film of cubic Fe(110) on tetragonal PdHg(111) by r²SCAN+rVV10 => work of separation 3.11 J/m², shortest distance across 2.38 Å, contact potential 0.533 eV